Computed values

La2MgRh3As4 [P-4m2] by r²SCAN => interband ε2 (0.5 eV) 42, interband ε2 (0.75 eV) 25, interband ε2 (1 eV) 27, interband ε2 (1.25 eV) 17, interband ε2 (1.5 eV) 13, interband ε2 (2 eV) 11